Q: What does SOGGA11 give for a neutral Co antisite on the Ir site in tetragonal W2IrCo [P4/mmm, tetragonal] (supercell size: 32 atoms, reference: pure elements) (remark: doubtful: it includes the strain energy of another functional's geometry)?
A: The formation energy E_f is 0.66 eV.

Task: estimate the GGA-PBEsol result for a neutral Cl vacancy in RbCl2F [P4/mmm] (32-atom cell, from the pure elements).
Answer: formation energy E_f 1.26 eV

Task: estimate the r²SCAN result for a neutral Au antisite on the Ta site in tetragonal Hf2TaAu [P4/mmm, tetragonal] (supercell size: 32 atoms, reference: pure elements).
Answer: formation energy E_f -0.59 eV

Q: What does PET-OMat-S (machine-learned potential) give for a neutral S antisite on the Cr site in tetragonal CuZnCr4S8 [I-4m2, tetragonal] (supercell size: 28 atoms, reference: pure elements)?
A: The formation energy E_f is 3.27 eV.

Task: estimate the GGA-PBEsol result for a neutral Ag-site vacancy (11-fold site) in tetragonal SrMgAg5 [I-4m2, tetragonal] (supercell size: 28 atoms, reference: pure elements).
Answer: formation energy E_f 0.79 eV

Q: What does GGA-PBEsol give for a neutral Se-site vacancy in orthorhombic ordered Mg0.75Cd0.25S0.5Se0.5 [Cmm2, orthorhombic] (supercell size: 32 atoms, reference: pure elements)?
A: The formation energy E_f is 3.27 eV.

Q: What does r²SCAN give for neutral interstitial O in trigonal Ta4Al2CN [P-3m1, trigonal] (supercell size: 32 atoms, reference: pure elements)?
A: The formation energy E_f is -2.34 eV.

Task: estimate the GGA-PBEsol result for the neutral O self-interstitial in trigonal BaOsFeO6 [P312, trigonal] (supercell size: 27 atoms, reference: pure elements) (remark: doubtful).
Answer: formation energy E_f 1.03 eV